Calculated properties

Crystal	System	Theory	Remark	Result
the aqueous equilibrium [Zr(OH)4(H2O)2] + C3H6O3 ⇌ [Zr(C3H4O3)(OH)2(H2O)3] + H2O	ligand, in any protonation state: L-lactate	ωB97M-V/SMD//B3LYP-D4 with 12 explicit outer waters	not checked against measurements, and ωB97M-V/SMD's mean absolute error on binding constants is 1.8 log units	logarithm of the equilibrium constant (log_10 K) at 25 °C 10.1; standard reaction Gibbs energy at 25 °C -57.6 kJ mol⁻¹
reaction of [ZrCl(OH)$_3$(H$_2$O)$_2$] with H⁺ and Cl⁻ in water to give [ZrCl$_2$(OH)$_2$(H$_2$O)$_2$] and H$_2$O	-	ωB97M-V/C-PCM//B3LYP-D4 with no outer waters and a literature proton hydration energy	not checked against measurements, and ωB97M-V/SMD's mean absolute error on binding constants is 8.1 log units	logarithm of the equilibrium constant (log_10 K) at 25 °C 2.6
formation of [Ti(C$_6$H$_4$O$_2$)$_2$(H$_2$O)$_2$] from [Ti(C$_6$H$_4$O$_2$)(OH)$_2$(H$_2$O)$_2$] and C$_6$H$_6$O$_2$ in aqueous solution with release of 2 H$_2$O	ligand, in any protonation state: catecholate	PBE0-D3(BJ)/SMD//B3LYP-D4 with no outer waters	not checked against measurements, and ωB97M-V/SMD's mean absolute error on binding constants is 8.1 log units	logarithm of the equilibrium constant (log_10 K) at 25 °C 2.9
reaction of [TiCl$_3$(OH)(H$_2$O)$_2$] with H⁺ and Cl⁻ in water to give [TiCl$_4$(H$_2$O)$_2$] and H$_2$O	-	r2SCAN-D4/SMD//B3LYP-D4 with 12 explicit outer waters	not checked against measurements, and ωB97M-V/SMD's mean absolute error on binding constants is 1.8 log units	logarithm of the equilibrium constant (log_10 K) at 25 °C -7.9